Simulation summary

* HgGa2SeTe3 in P1: HSE06 (remark: without LO-TO splitting) highest Γ-point phonon frequency 232 1/cm
* TaW3 in P2/m: MACE-MPA-0 (machine-learned potential) (remark: without LO-TO splitting) highest Γ-point phonon frequency 196 1/cm
* ScY3Ga2N6 in P3m1: MACE-MPA-0+D3(BJ) (machine-learned potential) (remark: without LO-TO splitting) highest Γ-point phonon frequency 567 1/cm
* Si2Se in Cmcm, pressure: 2 GPa: vdW-DF-C09 (remark: without LO-TO splitting) highest Γ-point phonon frequency 529 1/cm
* Mg2Pd in I4/mmm: r2SCAN (remark: without LO-TO splitting) highest Γ-point phonon frequency 311 1/cm
* Al3InSe4 in Pm-3m: PET-MAD-S 1.6 (machine-learned potential) (remark: without LO-TO splitting) highest Γ-point phonon frequency 190 1/cm
* chromium(III) chloride (CrCl3) in R-3c, with the lattice vectors of MoCl3: MACE-MPA-0 (machine-learned potential) (remark: without LO-TO splitting) highest Γ-point phonon frequency 285 1/cm
* Ca2LiO2Br in R-3m: r2SCAN+D4 (remark: without LO-TO splitting) highest Γ-point phonon frequency 817 1/cm
* Ag2Ru5 in I4/mmm: PET-MAD-S 1.6 (machine-learned potential) (remark: without LO-TO splitting) highest Γ-point phonon frequency 226 1/cm
* CsRbCd2P2 in P-3m1: PBEsol (remark: without LO-TO splitting) highest Γ-point phonon frequency 272 1/cm
* SrSiNb2O8 in C2/m: r2SCAN (remark: without LO-TO splitting) highest Γ-point phonon frequency 952 1/cm
* Mg2CdHgZn2Te6 in P2, +1.2% biaxial strain in the (001) plane: HSE06 (remark: without LO-TO splitting) highest Γ-point phonon frequency 260 1/cm
* Al3B2P4Sb in R3m: r2SCAN (remark: without LO-TO splitting) highest Γ-point phonon frequency 739 1/cm
* SrCaMgS3 in C2/c: PBEsol (remark: without LO-TO splitting) highest Γ-point phonon frequency 292 1/cm
* antiperovskite Ca3SnO in Pm-3m, +1.5% (110) biaxial strain: HSE06 (remark: without LO-TO splitting) highest Γ-point phonon frequency 285 1/cm
* CaNi2Ga in P63/mmc: PET-OMat-S (machine-learned potential) (remark: without LO-TO splitting) highest Γ-point phonon frequency 261 1/cm
* Rb2SnCl4Br2 in I4/mmm: PET-MAD-S 1.6+D3(BJ) (machine-learned potential) (remark: without LO-TO splitting) highest Γ-point phonon frequency 297 1/cm
* InGa4P3As2 in R3m, at 1.5 GPa: SevenNet-0 (machine-learned potential) (remark: without LO-TO splitting) highest Γ-point phonon frequency 351 1/cm
* B2 YZn in Pm-3m, at 1 GPa: PBEsol (remark: without LO-TO splitting) highest Γ-point phonon frequency 150 1/cm
* Zr2Pd3Ag in P4mm: PBEsol (remark: without LO-TO splitting) highest Γ-point phonon frequency 206 1/cm
* MgZrIrCo in F-43m, +3% (110) biaxial strain: MACE-MPA-0 (machine-learned potential) (remark: without LO-TO splitting) highest Γ-point phonon frequency 304 1/cm
* ruthenium diboride (RuB2) in Pmmn: HISS (remark: without LO-TO splitting) highest Γ-point phonon frequency 878 1/cm
* BaRh3B2 in P6/mmm: HSE06 (remark: without LO-TO splitting) highest Γ-point phonon frequency 570 1/cm
* Sn2CuIn in P4/mmm: LDA (remark: without LO-TO splitting) highest Γ-point phonon frequency 138 1/cm
* BaCo2Sb2 in I4/mmm: PBEsol (remark: without LO-TO splitting) highest Γ-point phonon frequency 233 1/cm
* Sc2In2AlN5 in R3m, pressure: 8 GPa: r2SCAN (remark: without LO-TO splitting) highest Γ-point phonon frequency 707 1/cm
* Ca2Zn2Sb2O in P63/mmc: r2SCAN (remark: without LO-TO splitting) highest Γ-point phonon frequency 595 1/cm
* In5AlAs3Bi3 in P3m1: r2SCAN (remark: without LO-TO splitting) highest Γ-point phonon frequency 342 1/cm
* K2CdSnO4 in I-4: r2SCAN+D3(BJ)-ATM (remark: without LO-TO splitting) highest Γ-point phonon frequency 672 1/cm
* LaAlSeS in Pm, -1.6% biaxial strain in the (001) plane: r2SCAN (remark: without LO-TO splitting) highest Γ-point phonon frequency 330 1/cm
* Ta4Au in I4/m, -1% (110) biaxial strain: r2SCAN (remark: without LO-TO splitting) highest Γ-point phonon frequency 186 1/cm
* GaAlSb2 in Pmm2: LDA (remark: without LO-TO splitting) highest Γ-point phonon frequency 330 1/cm